Calculated properties

formula, system, functional, remark, energy of reaction per attached molecule starting from the unfunctionalised substrate and the gas (negative if downhill) [eV], WF of the uncoated surface [eV]
clean Cu(111), "ordered monolayer of the phosphonic acid C10H6F17O3P (R-PO(OH)2 → RPO3H* + ½ H2, R = 1H,1H,2H,2H-perfluorodecyl), 2.6 molecules/nm², 1 per cell", BEEF-vdW on rev-vdW-DF2 geometries, not checked against measurements, -1.31, 4.99